hydroxylated (-111) surface of monoclinic HfO2 with 2.3 terminal and 2.3 bridging OH groups per nm², surface Hf atom (bonded to 5 O, and to Cl of the adsorbate; 1.6 Å below the adsorbate-free surface's top heavy atom) beside intact adsorbed WCl6, surface concentration Γ = 0.76 nm⁻²
functional: HSE06 ΔSCF on r2SCAN+rVV10 geometries
remark: its lab check passed, but had no case like this; its calibration, in a metal, may not carry over; at best metastable, as a reacted form is lower; a bond of the surface opens; less sure for a transition metal in a compound
core-level Hf 4f7/2 binding energy (from the vacuum level of the adsorbate-free surface, calibrated to one measured line): 21.51 eV